DFT results

We ran r2SCAN with the gap of HSE06, with independent particles on K4BeP2 [R-3m, No. 166] and found that its n_max at 1550 nm is 2.34. We ran r2SCAN+rVV10 with the gap of HSE06, with independent particles on ScSbS3 [P21/m] and found that its n_max at 1550 nm is 3.11. When Ga7Te10 [R32, No. 155] is calculated with r2SCAN+rVV10 with the gap of HSE06, with independent particles, the n_max at 1550 nm is 3.07. We ran r2SCAN+rVV10 with the gap of HSE06, with independent particles on Ag2HgSiSe4 [I-42m, No. 121] and found that its n_max at 1550 nm is 2.99. We ran r2SCAN with the gap of HSE06, with independent particles on CaMg2Sb2 [P-3m1, No. 164] and found that its n_max at 1550 nm is 3.13. We ran r2SCAN with the gap of HSE06, with independent particles on AgCuHgSiSe4 [I-4] and found that its n_max at 1550 nm is 3.06. We ran r2SCAN+rVV10 with the gap of HSE06, with independent particles on CaSb2Te4 [R-3m] and found that its n_max at 1550 nm is 4.60. We ran r2SCAN with the gap of HSE06, with independent particles on zinc-blende GeSi [F-43m] and found that its n_max at 1550 nm is 3.52. We ran r2SCAN with the gap of HSE06, with independent particles on CdP2 [Pna21] and found that its n_max at 1550 nm is 2.97. When CuPt-ordered InGaP2 [R3m] is calculated with r2SCAN with the gap of HSE06, with independent particles, the n_max at 1550 nm is 3.07.